| Compound | System | Functional | Remark | Result |
|---|---|---|---|---|
| substitutional Rh on one Si site 0.4 Å below the Si-terminated TaSi$_2$(10$\bar{1}$2) surface | - | rev-vdW-DF2 | - | perpendicular height of rhodium measured from the outermost atoms of the clean surface -0.25 Å; Rh off-centering distance 0.27 Å; Rh–Si nearest-neighbour distance 2.45 Å; Rh–Ta nearest-neighbour distance 2.66 Å; Bader effective charge of Rh -0.78 e; maximum host-atom displacement Δr$_{max}$ 0.45 Å |
| substitutional Rh replacing one Si atom in the outermost plane of the Si-terminated MnP-type RhSi(011) surface | crystal axes b, a, c in order of increasing length | rev-vdW-DF2 | - | perpendicular height of rhodium measured from the outermost atoms of the clean surface 0.42 Å; Rh off-centering distance 0.53 Å; Rh–Si nearest-neighbour distance 2.39 Å; nearest Rh–Rh distance for the Rh atom 2.56 Å; Bader effective charge of Rh -0.22 e; maximum host-atom displacement Δr$_{max}$ 0.21 Å |
| Rh in place of one Ni atom in the top plane of the Ni-terminated δ-Ni2Si(100) surface | axes b < a < c | rev-vdW-DF2 | run without spin, though it may be magnetic | perpendicular height of rhodium measured from the outermost atoms of the clean surface 0.20 Å; Rh off-centering distance 0.20 Å; Rh–Si nearest-neighbour distance 2.35 Å; Rh–Ni nearest-neighbour distance 2.61 Å; Bader effective charge of Rh -0.61 e; maximum host-atom displacement Δr$_{max}$ 0.05 Å |
| Rh in place of one Ta atom 1.3 Å below the Al-terminated Al3Ta(110) surface | - | rev-vdW-DF2 | - | perpendicular height of rhodium measured from the outermost atoms of the clean surface -1.50 Å; Rh off-centering distance 0.24 Å; Rh–Al nearest-neighbour distance 2.45 Å; Bader effective charge of Rh -2.11 e; maximum host-atom displacement Δr$_{max}$ 0.13 Å |
| one Rh atom replacing an Si atom in the topmost plane of the CsCl-type RuSi(110) surface terminated by both Ru and Si | - | rev-vdW-DF2 | - | perpendicular height of rhodium measured from the outermost atoms of the clean surface 0.13 Å; Rh off-centering distance 0.13 Å; Rh–Si nearest-neighbour distance 2.63 Å; Rh–Ru nearest-neighbour distance 2.67 Å; Bader effective charge of Rh -0.23 e; maximum host-atom displacement Δr$_{max}$ 0.31 Å |